Simulation summary

With DFT-PBEsol, we obtain for anti-ThCr2Si2-type Gd$_{2}$BiO$_{2}$ a density of states within about 0.2 eV of the Fermi level of 0.140 states/eV per atom, a spin polarisation near the Fermi level of -10.95 % and a largest spin moment on one atom of 6.832 μB. With DFT-PBEsol, we obtain for substitutional mercury on the aluminum site in NbWAlC (space group P-3m1) (1/8 substitution) a substitution energy of 0.93 eV.